When rutile TiO2 [P42/mnm] is calculated with HSEsol, the theoretical band gap is 3.3 eV. As measured, it has a band gap of 3.0 eV (rutile, direct). When MoSSe [P-3m1] is calculated with SCAN (remark: doubtful: it includes the strain energy of another functional's geometry), the formation enthalpy is -0.8 eV/atom. We ran PET-OMAD-S (machine-learned potential) on Mo3Si5C8 [P3m1, trigonal] (+2% biaxial strain in the (10-10) plane) and found that its energy relative to the unstrained structure is 11.45 meV/atom and its mean in-plane stress (negative in compression) is 8.327 GPa. When Be4I5Br3 [P1, triclinic] (-1.5% biaxial strain in the (001) plane, other dimensions held) is calculated with LDA, the theoretical minimum direct energy gap is 4.593 eV.